Simulation summary

interstitial F at the coincidence interface of C54 TiSi2(001) with Ta-terminated WC-type TaN(0001), most stable interstitial site that displaces no host atom, one solute atom per 1.38 nm², matched at 7:19 surface cells, rotated by 4.2°, TaN strained by -1.2% and -1.8%, with a the shortest axis and c the longest / r2SCAN meta-GGA (remark: not checked against measurements; an idealized interface, with no sites tried inside the TaN; may depend strongly on the coverage; the host has moments that may be an artifact) / segregation energy relative to an interstitial site in bulk TiSi₂ (negative = favourable) -1.98 eV